{"formula": "(001) tetragonal Si2BP surface", "sg": "#122", "case": "2 Si termination above BP, from the bulk band edges", "xc": "DFT (r2SCAN)", "electron affinity [eV]": 4.63}
{"formula": "Sr2AgAuO4", "sg": "C2/m", "case": "(201) surface, ending in O over Sr2AgAuO2, from the bulk band edges", "xc": "hybrid DFT (HSE06)", "electron affinity [eV]": 2.28}
{"formula": "(100) orthorhombic Sn2IF3 surface", "sg": "#63", "case": "a half-occupied layer of Sn2IF3 termination above Sn2IF3, from the bulk band edges", "xc": "DFT (r2SCAN)", "electron affinity [eV]": 2.78}
{"formula": "(100) tetragonal Mg7NiO8 surface", "sg": "#123", "case": "Mg3NiO4 termination above Mg4O4, from the bulk band edges", "xc": "hybrid DFT (HSE06)", "electron affinity [eV]": 0.51}
{"formula": "(100) orthorhombic SrMgSi surface", "sg": "#62", "case": "Sr termination above Mg, from the bulk band edges", "xc": "hybrid DFT (HSE06)", "electron affinity [eV]": 1.53}
{"formula": "HgZnTe2", "sg": "Pmc21", "case": "(100) surface, ending in HgTe over ZnTe, from the bulk band edges", "xc": "r²SCAN+rVV10", "electron affinity [eV]": 4.47}
{"formula": "(11-20) rhombohedral CaBiO3 surface", "sg": "#146", "case": "2 O termination above O, from the bulk band edges", "xc": "hybrid DFT (HSE06)", "electron affinity [eV]": 4.22}
{"formula": "(001) monoclinic Ag2HgSiTe2Se2 surface", "sg": "#5", "case": "a half-occupied layer of Hg termination above Te, from the bulk band edges", "xc": "hybrid DFT (HSE06)", "electron affinity [eV]": 4.40}
{"formula": "CuC5N2H5I", "sg": "P-1", "case": "(011) surface, ending in H over H and H, from the bulk band edges", "xc": "hybrid DFT (HSE06)", "electron affinity [eV]": 3.50}
{"formula": "(11-1) monoclinic Mg2Sn2AsP3 surface", "sg": "#5", "case": "MgSnP2 termination above MgSnAsP, from the bulk band edges", "xc": "hybrid DFT (HSE06)", "electron affinity [eV]": 3.90}
{"formula": "CaAl4O7", "sg": "C2/c", "case": "(100) surface, ending in half a plane of CaO over AlO2, from the bulk band edges", "xc": "hybrid DFT (HSE06)", "electron affinity [eV]": 1.15}
{"formula": "(10-11) trigonal Te surface", "case": "Te termination above Te and Te, from the bulk band edges", "xc": "hybrid DFT (HSE06)", "electron affinity [eV]": 4.56, "experiment": "Te (P3121): electron affinity 4.6 eV"}